Task: estimate the r2SCAN+U+rVV10 result for the (11-20) surface of MoO3 (P63/m).
Answer: surface energy 0.39 J/m2

Task: estimate the r2SCAN+rVV10 result for a (101) slab of Co4P3S (Pm).
Answer: surface energy 1.25 J/m2

Task: estimate the r2SCAN result for the (411) surface of Ba4Be4Ge19 (I-43m) (remark: may be polar).
Answer: surface energy 1.06 J/m2

Task: estimate the r2SCAN result for the (001) surface of ZnTi28N35 (I4/m).
Answer: surface energy 1.21 J/m2

Task: estimate the r2SCAN+rVV10 result for a (001) slab of Ag2Te2S (C2/m).
Answer: surface energy 0.35 J/m2

Task: estimate the r2SCAN result for a (0001) slab of WAlCN (P63mc) (remark: may be polar).
Answer: surface energy 2.94 J/m2

Q: What does r2SCAN give for a (101) slab of ZrRhSb (Pnma)?
A: The surface energy is 1.36 J/m2.

Q: What does r2SCAN give for the (112) surface of V6Mo5Ru (Immm)?
A: The surface energy is 3.25 J/m2.